{"compound": "gaseous ZrOF2⁻", "system": "doublet, anion of: difluorooxozirconium", "method": "ωB97X-D3(BJ)", "d(Zr–O) [angstrom]": 1.775, "distance from central Zr to ligand F [angstrom]": 1.990, "F–Zr–F interatomic angle [deg]": 114, "angle subtended at Zr by F and O [deg]": 112}